DFT results

Within r²SCAN+U, Cs1 Ni1 O9 P3 (space group R3) is found to have an electrons per atom (filled shells, O 2p) of 5.1 and a band centre from the valence band top (filled shells, O 2p) of -3.20 eV. Within r²SCAN+U+rVV10, C10H14MnO12 (space group C2/c) is found to have an electrons per atom (filled shells, Mn 3d) of 5.2, a band centre from the valence band top (filled shells, Mn 3d) of -2.03 eV, an electrons per atom (filled shells, H 1s) of 0.5, a band centre from the valence band top (filled shells, H 1s) of -6.94 eV, an electrons per atom (filled shells, C 2p) of 2.3 and a band centre from the valence band top (filled shells, C 2p) of -6.34 eV. Within r²SCAN, Al1 In1 O1 Y4 (space group Cmcm) is found to have an electrons per atom (filled shells, Al 3p) of 2.6, a band centre from the Fermi level (filled shells, Al 3p) of -1.42 eV, an electrons per atom (filled shells, O 2p) of 4.9 and a band centre from the Fermi level (filled shells, O 2p) of -6.12 eV. Ge3 La2 P1 Ru4 (space group P4mm) was studied in r²SCAN, where its electrons per atom (filled shells, La 5d) equals 2.0, its band centre from the Fermi level (filled shells, La 5d) equals -2.82 eV, its electrons per atom (filled shells, La 4f) equals 0.2, its band centre from the Fermi level (filled shells, La 4f) equals -1.95 eV, its electrons per atom (filled shells, Ru 4d) equals 7.5 and its band centre from the Fermi level (filled shells, Ru 4d) equals -2.47 eV. Pd2GeSi (space group P21/m) was studied in r²SCAN, where its electrons per atom (filled shells, Si 3p) equals 2.6 and its band centre from the Fermi level (filled shells, Si 3p) equals -4.35 eV. Within r²SCAN, Ga16 Rh7 Sc6 (space group Fm-3m) is found to have an electrons per atom (filled shells, Sc 3d) of 1.9, a band centre from the Fermi level (filled shells, Sc 3d) of -2.13 eV, an electrons per atom (filled shells, Rh 4d) of 8.4, a band centre from the Fermi level (filled shells, Rh 4d) of -3.06 eV, an electrons per atom (filled shells, Ga 4s) of 1.1 and a band centre from the Fermi level (filled shells, Ga 4s) of -7.21 eV. Within r²SCAN+rVV10, KLi3Ca4Cl12 (space group Im-3) is found to have an electrons per atom (filled shells, K 3p) of 6.0, a band centre from the valence band top (filled shells, K 3p) of -11.62 eV, an electrons per atom (filled shells, Cl 3p) of 5.8 and a band centre from the valence band top (filled shells, Cl 3p) of -1.17 eV. CH3KN2O (space group Pbca) was studied in r²SCAN+rVV10, where its electrons per atom (filled shells, N 2p) equals 4.2, its band centre from the valence band top (filled shells, N 2p) equals -3.69 eV, its electrons per atom (filled shells, H 1s) equals 0.5 and its band centre from the valence band top (filled shells, H 1s) equals -7.22 eV. Ag2ZnGaS4 (space group I-4) was studied in r²SCAN, where its electrons per atom (filled shells, Ag 4d) equals 9.7, its band centre from the Fermi level (filled shells, Ag 4d) equals -3.21 eV, its electrons per atom (filled shells, Zn 3d) equals 10, its band centre from the Fermi level (filled shells, Zn 3d) equals -6.39 eV, its electrons per atom (filled shells, Ga 4s) equals 1.0 and its band centre from the Fermi level (filled shells, Ga 4s) equals -8.12 eV. CsTlB2Cl8 (space group R-3) was studied in r²SCAN+rVV10, where its electrons per atom (filled shells, Cl 3p) equals 5.3 and its band centre from the valence band top (filled shells, Cl 3p) equals -1.86 eV. Pa1 Pu1 Se4 Tl2 (space group P2/m) was studied in r²SCAN+rVV10, where its electrons per atom (filled shells, Pu 6d) equals 1.9, its electrons per atom (filled shells, Pu 5f) equals 5.5, its band centre from the Fermi level (filled shells, Pu 5f) equals -0.94 eV, its electrons per atom (filled shells, Se 4p) equals 4.4 and its band centre from the Fermi level (filled shells, Se 4p) equals -3.67 eV. Cd1 F2 H6 N2 (space group C2/m) was studied in r²SCAN+rVV10, where its electrons per atom (filled shells, Cd 4d) equals 10, its band centre from the valence band top (filled shells, Cd 4d) equals -5.71 eV, its electrons per atom (filled shells, N 2p) equals 4.4, its band centre from the valence band top (filled shells, N 2p) equals -4.61 eV, its electrons per atom (filled shells, H 1s) equals 0.4 and its band centre from the valence band top (filled shells, H 1s) equals -6.02 eV.